Relaxed structures from a DFT study of a Si vacancy near the interface of Al2O3 on 4H-SiC(0001)

They can include metastable forms and reference structures, such as a clean host or a free molecule. Learned potentials proposed many of the starting structures, and made any amorphous part.

A periodic cell (Al50C75H4O81Si74, charge +1, net moment 1 μB), relaxed in r2SCAN:
284
Lattice="11.0974 0 0 -0.4268 11.0892 0 0.2194 0.2714 24.2736" pbc="T T T"
C 8.168 0.781 0.123
C 10.315 3.064 0.223
C 7.304 3.73 0.208
C 4.27 4.418 0.157
C 6.479 6.641 0.204
C 0.429 8.191 0.202
C 5.577 9.613 0.174
C 0.047 0.076 0.296
C 5.164 1.499 0.31
C 3.42 7.495 0.255
C 8.669 8.898 0.258
C 2.578 10.459 0.279
C 2.204 2.318 0.375
C 1.281 5.218 0.373
C 9.452 5.963 0.424
Si 4.731 6.172 0.722
Si 6.475 0.25 0.798
Si 8.595 2.506 0.787
Si 5.596 3.255 0.826
Si 6.883 8.383 0.776
Si 0.448 1.826 0.884
Si 7.72 5.435 0.887
Si 1.696 6.999 0.852
Si 3.914 9.188 0.886
Si 0.864 9.88 0.877
Si 8.988 10.668 0.854
Si 3.482 1.054 0.978
Si 2.63 4.039 0.991
Si 10.694 4.724 1.05
Si 9.907 7.683 0.982
C 4.727 6.21 2.644
C 6.458 0.285 2.726
C 8.587 2.511 2.727
C 5.589 3.259 2.74
C 6.898 8.422 2.705
C 3.466 1.039 2.827
C 0.482 1.794 2.785
C 2.612 4.013 2.844
C 7.719 5.461 2.78
C 1.748 6.952 2.767
C 9.878 7.69 2.843
C 3.883 9.183 2.766
C 0.906 9.91 2.775
C 9.01 10.654 2.76
C 10.705 4.728 2.886
Si 5.991 4.999 3.349
Si 5.174 7.909 3.32
Si 1.746 0.544 3.413
Si 9.856 1.293 3.393
Si 6.877 2.024 3.359
Si 3.904 2.772 3.425
Si 8.977 4.227 3.427
Si 3.064 5.752 3.381
Si 8.155 7.191 3.395
Si 2.18 8.676 3.399
Si 10.291 9.428 3.413
Si 7.3 10.145 3.371
Si 4.337 10.884 3.405
Si 0.905 3.506 3.458
Si 0.064 6.463 3.455
C 1.751 0.544 5.307
C 9.853 1.299 5.3
C 6.849 2.06 5.279
C 3.893 2.749 5.315
C 0.928 3.533 5.341
C 8.957 4.258 5.323
C 5.861 5.136 5.279
C 3.252 5.788 5.305
C 0.103 6.456 5.339
C 8.169 7.203 5.296
C 5.125 7.725 5.264
C 2.183 8.675 5.3
C 10.292 9.429 5.305
C 7.269 10.127 5.282
C 4.325 10.844 5.302
C 4.751 6.219 5.551
Si 6.439 0.303 5.909
Si 3.466 1.012 5.92
Si 0.482 1.786 5.934
Si 8.557 2.526 5.927
Si 5.565 3.329 5.908
Si 2.674 4.038 5.927
Si 10.704 4.744 5.942
Si 7.654 5.513 5.91
Si 1.841 6.949 5.934
Si 9.885 7.697 5.922
Si 6.838 8.371 5.903
Si 3.902 9.086 5.909
Si 0.904 9.906 5.926
Si 8.992 10.644 5.915
C 6.436 0.306 7.799
C 3.468 1.027 7.808
C 0.482 1.779 7.82
C 8.559 2.521 7.82
C 5.592 3.324 7.81
C 2.636 4.031 7.825
C 10.699 4.734 7.828
C 7.677 5.491 7.808
C 1.802 6.923 7.831
C 9.87 7.695 7.803
C 6.833 8.405 7.807
C 3.91 9.115 7.819
C 0.911 9.892 7.814
C 8.993 10.648 7.803
Si 8.134 0.789 8.443
Si 5.164 1.552 8.432
Si 2.199 2.271 8.45
Si 10.275 2.997 8.443
Si 8.576 8.919 8.443
Si 10.721 11.126 8.437
Si 7.302 3.776 8.471
Si 4.316 4.511 8.517
Si 1.317 5.217 8.469
Si 9.423 5.989 8.451
Si 6.471 6.714 8.533
Si 3.464 7.432 8.535
Si 0.485 8.17 8.457
Si 5.592 9.667 8.467
Si 2.609 10.389 8.458
C 8.116 0.781 10.337
C 5.171 1.558 10.3
C 10.265 2.982 10.322
C 9.44 5.998 10.319
C 0.479 8.153 10.347
C 8.565 8.934 10.318
C 10.726 11.11 10.32
C 2.197 2.279 10.355
C 7.311 3.796 10.386
C 4.319 4.497 10.384
C 1.318 5.201 10.372
C 6.448 6.704 10.384
C 3.454 7.438 10.404
C 5.583 9.661 10.37
C 2.609 10.414 10.358
Si 0.471 1.757 10.908
Si 8.55 2.499 10.911
Si 8.995 10.656 10.917
Si 6.404 0.303 10.987
Si 3.484 1.061 10.963
Si 5.618 3.26 10.96
Si 2.602 3.997 10.976
Si 10.676 4.721 10.951
Si 4.755 6.22 11.021
Si 1.731 6.91 10.995
Si 9.849 7.718 10.971
Si 6.87 8.442 11.019
Si 3.882 9.178 10.986
Si 0.904 9.873 10.961
Si 7.783 5.53 11.06
H 0.512 1.714 12.38
O 10.563 4.673 12.531
H 4.737 6.194 12.508
O 9.071 10.736 12.549
O 6.183 0.363 12.615
O 3.619 1.143 12.634
O 8.426 2.442 12.567
O 5.586 3.185 12.623
O 2.748 4.009 12.649
O 9.742 7.897 12.619
O 6.906 8.297 12.611
O 3.775 9.269 12.629
O 0.889 9.666 12.6
O 7.988 5.712 12.681
O 1.818 6.866 12.651
Al 4.259 10.844 13.505
Al 3.958 2.868 13.603
Al 8.113 7.439 13.578
Al 9.352 4.11 13.68
Al 1.99 8.486 13.708
Al 10.179 9.436 13.709
Al 9.572 1.048 13.762
Al 6.899 2.354 13.762
Al 2.548 5.427 13.959
O 10.331 2.627 14.131
O 10.514 11.135 14.392
O 7.965 1.025 14.609
O 5.115 1.903 14.637
O 7.732 3.769 14.596
O 8.698 8.922 14.623
O 2.711 10.162 14.604
O 3.924 4.385 14.743
O 2.877 7.093 14.739
O 2.066 1.746 14.838
O 0.459 8.735 14.785
Al 1.122 11.114 14.881
O 1.252 4.579 14.968
Al 0.706 2.834 15.056
O 9.756 5.241 15.054
O 5.171 10.432 15.133
O 7.616 6.829 15.244
Al 7.927 5.142 15.738
Al 6.69 11.174 15.783
Al 0.123 5.514 15.995
Al 3.835 9.615 16.072
Al 8.146 8.391 16.231
Al 4.748 1.393 16.274
Al 4.444 4.412 16.43
Al 2.844 7.174 16.501
O 10.967 2.401 16.625
Al 0.375 8.625 16.616
O 0.601 10.716 16.609
O 0.981 6.898 16.651
O 6.239 4.393 16.755
O 4.533 8.004 16.829
O 2.314 8.898 16.847
O 6.411 1.39 16.891
O 7.372 10.017 16.907
O 3.483 11.126 17.022
O 4.061 2.792 17.147
O 9.704 8.466 17.151
O 8.886 5.069 17.318
O 3.255 5.544 17.272
Al 0.239 0.97 17.584
O 0.341 4.712 17.643
Al 6.858 2.955 17.696
Al 10.038 3.575 17.75
O 7.292 7.447 17.719
Al 1.927 10.463 17.852
O 8.536 2.627 18.089
Al 5.629 7.778 18.211
O 1.86 1.123 18.377
Al 1.874 5.185 18.416
Al 8.646 6.482 18.364
O 9.664 11.217 18.544
Al 3.289 2.139 18.596
O 0.58 9.08 18.606
Al 7.119 10.312 18.689
O 5.541 9.484 18.887
Al 9.898 9.088 18.977
O 10.651 2.595 19.212
O 2.383 3.576 19.211
Al 9.152 1.456 19.399
O 6.165 3.46 19.355
O 9.828 7.245 19.421
O 2.687 10.019 19.355
O 4.609 1.192 19.469
O 5.359 6.457 19.515
O 7.371 0.814 19.553
O 8.185 9.3 19.613
O 1.688 6.449 19.682
Al 4.306 10.472 19.67
O 8.138 5.509 19.766
Al 1.781 8.427 19.823
Al 6.476 5.116 19.942
Al 1.017 2.839 20.11
Al 5.927 2.044 20.45
O 3.39 8.143 20.583
Al 9.437 6.287 20.921
O 10.207 9.704 20.95
O 1.519 1.366 21.038
Al 4.42 6.895 21.055
O 9.621 1.168 21.2
O 0.67 4.181 21.18
Al 1.501 5.815 21.425
Al 8.518 9.186 21.407
O 4.515 10.338 21.435
Al 11.157 0.265 21.489
O 1.366 9.085 21.512
O 4.42 2.554 21.597
O 3.416 5.473 21.596
O 11.022 6.842 21.739
O 8.287 7.398 21.708
O 7.205 2.337 21.792
O 6.446 5.144 21.779
O 5.727 7.882 21.849
O 9.249 4.688 22.017
Al 3.025 9.336 22.024
O 7.273 10.362 21.967
Al 2.985 1.436 22.12
Al 8.263 0.944 22.379
Al 7.656 3.955 22.514
Al -0.005 8.522 22.521
Al 5.756 9.601 22.478
Al 3.931 4.06 22.602
Al 6.887 6.785 22.553
Al 10.841 4.193 22.731
O 2.75 10.956 23.03
O 0.384 0.36 23.145
O 3.506 8.038 23.104
O 9.368 9.148 23.119
O 2.599 2.809 23.174
O 1.226 5.245 23.218
H 5.356 1.759 23.489
H 9.728 6.282 23.61

A periodic cell (Al50C75H4O81Si74, charge -1, net moment 1 μB), relaxed in r2SCAN:
284
Lattice="11.0974 0 0 -0.4268 11.0892 0 0.2194 0.2714 24.2736" pbc="T T T"
C 8.164 0.79 0.122
C 10.311 3.071 0.223
C 7.298 3.74 0.209
C 4.264 4.427 0.159
C 6.475 6.65 0.206
C 0.425 8.198 0.204
C 5.573 9.622 0.173
C 0.044 0.082 0.294
C 5.159 1.508 0.309
C 3.417 7.503 0.256
C 8.666 8.906 0.258
C 2.575 10.466 0.28
C 2.198 2.326 0.377
C 1.277 5.227 0.377
C 9.446 5.972 0.423
Si 4.726 6.181 0.736
Si 6.47 0.26 0.806
Si 8.589 2.516 0.797
Si 5.589 3.263 0.837
Si 6.88 8.393 0.786
Si 0.443 1.832 0.891
Si 7.715 5.445 0.898
Si 1.694 7.007 0.865
Si 3.911 9.195 0.895
Si 0.86 9.888 0.886
Si 8.986 10.675 0.86
Si 3.477 1.062 0.983
Si 2.624 4.047 1.001
Si 9.902 7.691 0.991
Si 10.688 4.733 1.057
C 4.721 6.219 2.649
C 6.453 0.296 2.724
C 8.579 2.523 2.727
C 5.58 3.269 2.742
C 6.895 8.433 2.706
C 3.46 1.047 2.826
C 0.475 1.8 2.783
C 2.604 4.019 2.845
C 7.711 5.473 2.782
C 1.745 6.958 2.768
C 9.874 7.699 2.844
C 3.881 9.19 2.766
C 0.903 9.916 2.775
C 9.007 10.664 2.757
C 10.696 4.737 2.885
Si 5.173 7.919 3.339
Si 1.742 0.551 3.424
Si 9.848 1.304 3.402
Si 6.867 2.036 3.373
Si 3.896 2.779 3.44
Si 8.967 4.24 3.442
Si 5.985 5.009 3.366
Si 3.058 5.756 3.4
Si 8.151 7.202 3.412
Si 2.179 8.681 3.416
Si 10.287 9.436 3.424
Si 7.296 10.158 3.38
Si 4.333 10.892 3.417
Si 0.894 3.513 3.467
Si 0.06 6.471 3.468
C 1.745 0.548 5.308
C 9.842 1.312 5.298
C 6.836 2.078 5.282
C 3.881 2.753 5.317
C 0.908 3.535 5.336
C 8.941 4.275 5.328
C 5.851 5.149 5.283
C 3.247 5.786 5.311
C 0.1 6.461 5.337
C 8.168 7.217 5.3
C 5.13 7.735 5.272
C 2.186 8.676 5.3
C 10.291 9.438 5.307
C 7.268 10.148 5.277
C 4.323 10.851 5.298
C 4.744 6.228 5.552
Si 6.432 0.317 5.92
Si 3.463 1.013 5.935
Si 0.471 1.788 5.944
Si 8.542 2.544 5.939
Si 5.546 3.348 5.941
Si 7.635 5.537 5.947
Si 9.888 7.702 5.94
Si 6.853 8.398 5.934
Si 3.904 9.091 5.944
Si 0.909 9.904 5.938
Si 8.992 10.657 5.926
Si 2.65 4.024 5.955
Si 10.691 4.754 5.954
Si 1.841 6.949 5.968
C 6.43 0.331 7.8
C 3.461 1.009 7.813
C 0.455 1.761 7.82
C 8.532 2.55 7.824
C 5.539 3.363 7.826
C 2.546 3.936 7.824
C 10.673 4.744 7.829
C 7.628 5.552 7.827
C 1.85 6.908 7.828
C 9.893 7.705 7.812
C 6.926 8.5 7.808
C 3.93 9.084 7.814
C 0.924 9.884 7.814
C 9.013 10.677 7.805
Si 8.13 0.805 8.438
Si 5.152 1.583 8.424
Si 2.171 2.235 8.444
Si 10.259 3.005 8.437
Si 1.318 5.212 8.445
Si 9.387 6.005 8.448
Si 0.545 8.137 8.441
Si 8.608 8.946 8.438
Si 5.601 9.669 8.447
Si 2.648 10.339 8.439
Si 10.729 11.119 8.429
Si 7.253 3.829 8.467
Si 4.167 4.603 8.508
Si 6.338 6.859 8.53
Si 3.782 7.147 8.471
C 8.122 0.778 10.337
C 5.178 1.544 10.299
C 10.268 2.979 10.32
C 9.46 5.995 10.322
C 0.515 8.139 10.342
C 8.591 8.933 10.322
C 10.737 11.1 10.315
C 2.194 2.253 10.36
C 7.313 3.8 10.388
C 4.32 4.46 10.415
C 1.335 5.181 10.358
C 6.488 6.7 10.433
C 3.516 7.378 10.383
C 5.603 9.643 10.368
C 2.632 10.389 10.35
Si 0.471 1.746 10.9
Si 8.548 2.503 10.895
Si 5.614 3.251 10.94
Si 10.701 4.721 10.938
Si 1.791 6.889 10.949
Si 3.899 9.12 10.944
Si 0.925 9.863 10.938
Si 9.005 10.651 10.905
Si 6.406 0.284 10.974
Si 3.492 1.041 10.951
Si 2.618 3.974 10.969
Si 4.789 6.183 11.042
Si 9.88 7.716 10.955
Si 6.893 8.423 11.029
Si 7.804 5.537 11.06
H 0.485 1.699 12.378
O 10.609 4.665 12.526
H 4.757 6.139 12.539
O 9.083 10.74 12.544
O 6.183 0.333 12.611
O 3.634 1.132 12.637
O 8.435 2.443 12.565
O 5.618 3.176 12.619
O 1.848 6.852 12.629
O 9.77 7.898 12.616
O 6.947 8.315 12.635
O 3.75 9.23 12.611
O 0.895 9.685 12.593
O 2.739 3.981 12.66
O 8.059 5.671 12.706
Al 4.253 10.811 13.464
Al 4.009 2.891 13.564
Al 9.345 4.148 13.639
Al 8.15 7.433 13.568
Al 9.57 1.069 13.736
Al 2.032 8.485 13.651
Al 10.183 9.452 13.674
Al 6.91 2.367 13.756
Al 2.553 5.428 13.915
O 10.317 2.648 14.138
O 10.49 11.143 14.405
O 7.967 1.033 14.607
O 5.135 1.946 14.648
O 7.738 3.772 14.609
O 8.734 8.912 14.627
O 2.729 10.151 14.6
O 3.935 4.399 14.73
O 2.881 7.093 14.73
O 0.49 8.78 14.77
O 2.037 1.693 14.882
Al 1.104 11.061 14.855
Al 0.705 2.819 15.042
O 1.268 4.566 14.967
O 9.762 5.258 15.047
O 5.163 10.45 15.133
O 7.624 6.837 15.248
Al 7.946 5.15 15.723
Al 6.685 11.185 15.773
Al 0.138 5.508 15.972
Al 3.828 9.62 16.06
Al 8.154 8.395 16.22
Al 4.735 1.388 16.253
Al 4.437 4.407 16.413
Al 2.84 7.172 16.484
O 10.96 2.405 16.632
O 0.973 6.904 16.63
Al 0.376 8.633 16.59
O 0.591 10.683 16.61
O 6.224 4.398 16.765
O 4.535 8.007 16.823
O 6.397 1.384 16.898
O 2.317 8.892 16.857
O 7.371 10.023 16.897
O 3.477 11.125 17.028
O 4.049 2.788 17.14
O 9.707 8.471 17.156
O 8.881 5.071 17.316
O 3.25 5.546 17.27
Al 0.234 0.95 17.541
O 0.338 4.72 17.635
Al 6.845 2.957 17.684
Al 10.033 3.58 17.744
O 7.293 7.456 17.723
Al 1.922 10.454 17.853
O 8.524 2.631 18.077
Al 5.627 7.783 18.204
O 1.84 1.116 18.367
Al 1.87 5.185 18.409
Al 8.643 6.482 18.358
O 9.658 11.241 18.535
Al 3.273 2.131 18.58
O 0.581 9.079 18.618
Al 7.122 10.32 18.678
O 5.542 9.49 18.884
Al 9.901 9.079 18.975
O 10.617 2.641 19.239
O 2.371 3.572 19.204
Al 9.147 1.474 19.394
O 6.16 3.463 19.355
O 9.823 7.243 19.42
O 2.684 10.025 19.361
O 4.598 1.197 19.471
O 5.357 6.463 19.514
O 7.367 0.819 19.551
O 8.188 9.31 19.608
O 1.686 6.448 19.682
Al 4.305 10.478 19.666
O 8.133 5.512 19.763
Al 1.781 8.427 19.825
Al 6.472 5.12 19.938
Al 1.002 2.849 20.109
Al 5.918 2.051 20.45
O 3.39 8.144 20.581
Al 9.431 6.289 20.921
O 10.207 9.711 20.943
O 1.51 1.374 21.032
Al 4.421 6.9 21.06
O 9.612 1.169 21.198
O 0.673 4.188 21.189
Al 1.499 5.82 21.429
Al 8.519 9.194 21.406
O 4.517 10.338 21.43
Al 11.149 0.272 21.488
O 1.366 9.079 21.515
O 4.413 2.561 21.598
O 3.415 5.477 21.595
O 11.017 6.847 21.735
O 8.282 7.404 21.702
O 7.199 2.344 21.789
O 6.445 5.152 21.776
O 5.728 7.889 21.846
O 9.245 4.694 22.014
Al 3.024 9.343 22.027
O 7.27 10.367 21.964
Al 2.974 1.445 22.122
Al 8.258 0.95 22.384
Al 7.651 3.962 22.52
Al -0.005 8.524 22.533
Al 5.754 9.607 22.484
Al 3.925 4.066 22.611
Al 6.885 6.793 22.559
Al 10.839 4.205 22.739
O 2.746 10.963 23.023
O 0.383 0.363 23.141
O 3.507 8.041 23.101
O 9.367 9.153 23.114
O 2.589 2.819 23.171
O 1.224 5.258 23.219
H 5.351 1.768 23.489
H 9.721 6.293 23.61

A periodic cell (Al50C75H4O81Si74), relaxed in r2SCAN:
284
Lattice="11.0974 0 0 -0.4268 11.0892 0 0.2194 0.2714 24.2736" pbc="T T T"
C 8.178 0.788 0.122
C 10.328 3.07 0.225
C 7.315 3.737 0.207
C 4.282 4.427 0.161
C 6.491 6.649 0.205
C 0.446 8.195 0.208
C 5.588 9.621 0.173
C 0.061 0.083 0.295
C 5.174 1.507 0.311
C 3.434 7.502 0.26
C 8.685 8.905 0.254
C 2.591 10.466 0.282
C 2.215 2.328 0.385
C 1.296 5.226 0.379
C 9.467 5.97 0.419
Si 4.743 6.18 0.735
Si 6.484 0.258 0.803
Si 8.605 2.513 0.791
Si 5.606 3.262 0.834
Si 6.898 8.392 0.776
Si 0.46 1.833 0.891
Si 7.734 5.443 0.888
Si 1.714 7.004 0.868
Si 3.926 9.195 0.892
Si 0.877 9.887 0.884
Si 9.003 10.675 0.854
Si 3.495 1.062 0.986
Si 2.645 4.05 1.006
Si 9.921 7.689 0.986
Si 10.708 4.731 1.054
C 6.468 0.295 2.727
C 8.597 2.518 2.725
C 5.599 3.268 2.741
C 4.745 6.22 2.652
C 6.918 8.433 2.696
C 3.478 1.047 2.833
C 0.496 1.802 2.787
C 7.737 5.47 2.773
C 1.77 6.956 2.781
C 9.896 7.698 2.841
C 3.895 9.19 2.766
C 0.921 9.917 2.778
C 9.026 10.664 2.755
C 2.631 4.027 2.858
C 10.722 4.735 2.884
Si 5.195 7.921 3.326
Si 1.759 0.551 3.422
Si 9.868 1.303 3.395
Si 6.884 2.035 3.367
Si 3.917 2.781 3.44
Si 8.993 4.234 3.425
Si 6.011 5.01 3.357
Si 3.095 5.764 3.425
Si 8.171 7.2 3.394
Si 2.195 8.681 3.412
Si 10.304 9.436 3.416
Si 7.314 10.158 3.369
Si 4.347 10.888 3.416
Si 0.922 3.515 3.467
Si 0.081 6.469 3.462
C 1.76 0.548 5.311
C 9.862 1.309 5.298
C 6.851 2.075 5.284
C 3.903 2.758 5.325
C 0.941 3.539 5.344
C 8.978 4.259 5.311
C 5.895 5.152 5.27
C 0.115 6.459 5.339
C 8.184 7.213 5.288
C 5.161 7.741 5.252
C 2.197 8.675 5.307
C 10.303 9.436 5.304
C 7.286 10.151 5.271
C 4.332 10.843 5.309
C 3.293 5.802 5.366
C 4.844 6.256 5.642
Si 6.443 0.314 5.912
Si 3.476 1.015 5.931
Si 0.489 1.792 5.939
Si 8.56 2.534 5.926
Si 5.571 3.359 5.93
Si 10.714 4.746 5.944
Si 7.681 5.512 5.9
Si 9.896 7.702 5.922
Si 6.858 8.401 5.892
Si 3.922 9.074 5.929
Si 0.917 9.907 5.933
Si 9.003 10.656 5.915
Si 2.685 4.044 5.955
Si 1.853 6.949 5.958
C 6.42 0.317 7.799
C 3.462 1.011 7.815
C 0.468 1.772 7.821
C 8.54 2.526 7.817
C 5.549 3.385 7.827
C 2.592 3.997 7.839
C 10.686 4.728 7.826
C 7.708 5.494 7.785
C 1.757 6.916 7.841
C 9.865 7.702 7.799
C 6.861 8.444 7.783
C 3.908 9.043 7.833
C 0.91 9.888 7.818
C 8.996 10.659 7.8
Si 8.123 0.791 8.437
Si 5.148 1.586 8.428
Si 10.259 2.995 8.438
Si 9.42 5.991 8.438
Si 6.473 6.731 8.413
Si 8.575 8.928 8.426
Si 10.719 11.124 8.433
Si 2.184 2.257 8.453
Si 7.276 3.795 8.458
Si 4.22 4.644 8.538
Si 1.294 5.204 8.467
Si 3.474 7.257 8.543
Si 0.477 8.163 8.456
Si 5.577 9.656 8.454
Si 2.621 10.351 8.456
C 8.105 0.781 10.333
C 5.16 1.558 10.3
C 10.253 2.979 10.319
C 9.43 5.997 10.308
C 6.42 6.702 10.311
C 8.555 8.933 10.304
C 10.716 11.106 10.318
C 2.182 2.27 10.364
C 7.298 3.798 10.377
C 4.299 4.487 10.415
C 1.303 5.194 10.378
C 3.436 7.428 10.426
C 0.468 8.15 10.352
C 5.568 9.658 10.36
C 2.601 10.407 10.361
Si 0.457 1.752 10.904
Si 8.536 2.502 10.9
Si 5.6 3.264 10.948
Si 10.66 4.72 10.945
Si 8.982 10.651 10.906
Si 6.391 0.298 10.976
Si 3.474 1.056 10.959
Si 2.592 3.99 10.982
Si 7.757 5.54 11.024
Si 4.747 6.216 11.015
Si 1.723 6.904 10.998
Si 9.836 7.717 10.958
Si 6.851 8.428 10.979
Si 3.866 9.16 10.978
Si 0.896 9.87 10.956
H 0.483 1.706 12.379
O 10.54 4.669 12.528
H 4.784 6.203 12.506
O 9.061 10.729 12.541
O 6.175 0.358 12.611
O 3.615 1.143 12.637
O 8.424 2.439 12.563
O 5.592 3.181 12.62
O 9.726 7.895 12.612
O 6.888 8.287 12.577
O 3.759 9.263 12.629
O 0.878 9.672 12.602
O 2.729 3.997 12.663
O 7.95 5.726 12.651
O 1.795 6.853 12.663
Al 8.088 7.432 13.549
Al 4.247 10.837 13.489
Al 3.979 2.883 13.582
Al 9.56 1.04 13.749
Al 6.892 2.348 13.749
Al 9.345 4.089 13.674
Al 1.991 8.482 13.693
Al 10.16 9.429 13.693
Al 2.535 5.424 13.948
O 10.322 2.615 14.138
O 10.486 11.121 14.401
O 7.956 1.023 14.605
O 5.113 1.916 14.639
O 7.725 3.766 14.59
O 8.678 8.917 14.611
O 2.702 10.151 14.607
O 3.922 4.389 14.74
O 2.874 7.089 14.738
O 0.453 8.74 14.779
O 2.039 1.71 14.866
Al 1.099 11.083 14.87
O 1.248 4.565 14.974
Al 0.699 2.82 15.059
O 9.75 5.226 15.051
O 5.158 10.438 15.132
O 7.609 6.824 15.233
Al 7.927 5.139 15.727
Al 6.68 11.173 15.778
Al 0.117 5.505 15.989
Al 3.823 9.613 16.065
Al 8.139 8.386 16.218
Al 4.735 1.386 16.265
Al 4.436 4.406 16.424
Al 2.837 7.168 16.497
O 10.955 2.401 16.634
O 0.971 6.893 16.643
Al 0.368 8.621 16.607
O 0.587 10.693 16.609
O 6.229 4.388 16.756
O 4.528 8.003 16.828
O 6.399 1.384 16.893
O 2.308 8.889 16.851
O 7.365 10.015 16.901
O 3.474 11.121 17.024
O 4.05 2.786 17.145
O 9.697 8.462 17.148
O 8.879 5.071 17.316
O 3.249 5.54 17.272
Al 0.231 0.954 17.563
O 0.333 4.713 17.645
Al 6.846 2.951 17.693
O 7.287 7.447 17.714
Al 10.029 3.577 17.755
Al 1.919 10.454 17.852
O 8.525 2.627 18.086
Al 5.625 7.78 18.208
O 1.845 1.113 18.371
Al 1.868 5.183 18.414
Al 8.643 6.485 18.36
O 9.653 11.227 18.537
Al 3.275 2.13 18.59
O 0.578 9.076 18.61
Al 7.119 10.313 18.684
O 5.539 9.485 18.884
Al 9.897 9.085 18.978
O 10.629 2.62 19.233
O 2.373 3.571 19.206
Al 9.147 1.463 19.401
O 6.161 3.462 19.356
O 9.827 7.244 19.419
O 2.685 10.017 19.354
O 4.601 1.194 19.471
O 5.359 6.46 19.515
O 7.367 0.813 19.553
O 8.183 9.299 19.61
O 1.69 6.448 19.682
Al 4.304 10.474 19.668
O 8.136 5.513 19.765
Al 1.78 8.427 19.828
Al 6.476 5.118 19.942
Al 1.007 2.845 20.113
Al 5.92 2.048 20.454
O 3.388 8.142 20.588
Al 9.44 6.288 20.921
O 10.209 9.713 20.932
O 1.519 1.373 21.035
Al 4.425 6.901 21.061
O 9.62 1.167 21.201
O 0.68 4.187 21.189
Al 1.511 5.818 21.429
Al 8.528 9.191 21.405
O 4.521 10.336 21.431
Al 11.159 0.267 21.49
O 1.369 9.091 21.516
O 4.421 2.559 21.599
O 3.424 5.475 21.596
O 11.029 6.846 21.736
O 8.294 7.402 21.709
O 7.207 2.341 21.789
O 6.452 5.149 21.778
O 5.735 7.886 21.846
O 9.256 4.692 22.014
Al 3.029 9.341 22.031
O 7.28 10.363 21.967
Al 2.981 1.445 22.127
Al 8.265 0.947 22.383
Al 7.662 3.959 22.516
Al 0.009 8.517 22.535
Al 5.762 9.605 22.481
Al 3.938 4.066 22.612
Al 6.893 6.79 22.556
Al 10.85 4.205 22.739
O 2.759 10.964 23.029
O 0.401 0.371 23.142
O 3.517 8.041 23.106
O 9.388 9.155 23.111
O 2.605 2.819 23.181
O 1.239 5.257 23.222
H 5.363 1.766 23.491
H 9.746 6.291 23.606
